{"compound": "tetragonal CrNbN₂ (chromium niobium nitride)", "space_group": "P4/mmm", "system": "uniaxial [001] strain of +1.6%, laterally clamped", "method": "PBEsol", "mean distance to the nearest neighbour [Å]": 2.140, "shortest distance from N to its first shell of neighbours [Å]": 2.140, "longest distance from N to its first shell of neighbours [Å]": 2.143}
{"compound": "Sr2TiZrO6", "space_group": "P4/mmm", "method": "PBEsol", "remark": "doubtful: it includes the strain energy of another functional's geometry", "formation energy [eV per atom]": -3.3}
{"compound": "PTaO4", "space_group": "Cmmm", "method": "PBEsol", "calculated band gap [eV]": 0.0}
{"compound": "monoclinic In₃GaAl₂N₆ (indium gallium aluminum nitride)", "space_group": "Cm", "system": "+2.4% (001) biaxial strain, out-of-plane dimension fixed", "method": "r²SCAN", "hole mass (harmonic mean over directions) [m_e]": 0.414}
{"compound": "monoclinic ordered W₀.₅Mo₀.₅Te₂", "space_group": "P2₁/m", "method": "PBE+D3(BJ)", "density of states within about 0.4 eV of the Fermi level [states/eV per atom]": 0.332}
{"compound": "rhombohedral Pb₂NI", "space_group": "R3̄m", "method": "LDA", "elastic constant C13 [GPa]": 46.08, "elastic constant C33 [GPa]": 104.7, "elastic constant C44 [GPa]": 34.03, "Poisson's ratio (Hill average)": 0.349, "longitudinal speed of sound in a polycrystal [km/s]": 3.038, "transverse speed of sound in a polycrystal [km/s]": 1.462}
{"compound": "hexagonal ScP (scandium phosphide)", "space_group": "P6₃/mmc", "system": "lattice parameters set to TiP values", "method": "PBE", "density of states within about 0.2 eV of the Fermi level [states/eV per atom]": 0.161}
{"compound": "monoclinic AgCuAl intermetallic", "space_group": "C2/m", "method": "EAM (force field)", "remark": "doubtful: it relaxed to a cell whose proportions differ from the given one's by over 8%", "shear modulus (Hill average) [GPa]": 38.70, "Young's modulus (Hill average) [GPa]": 105.2, "Poisson's ratio (Hill average)": 0.359, "longitudinal speed of sound in a polycrystal [km/s]": 4.967, "transverse speed of sound in a polycrystal [km/s]": 2.328, "elastic Debye temperature [K]": 313.8}